Calculated properties

crystal & symmetry & system & theory & result \\
\hline
Co$_2$SnZn & Fm-3m & (110) plane strained biaxially by +2.4% & DFT-r2SCAN & average volume per atom 13.6 Å^3/atom \\
CoGe & Pnma & (010) plane strained biaxially by -1% & DFT-r2SCAN & N(E) within ~0.2 eV of E$_F$ 0.772 states/eV per atom; E(ε) − E(0) 1.584 meV atom⁻¹; average in-plane normal stress (+ tensile, − compressive) -1.749 GPa \\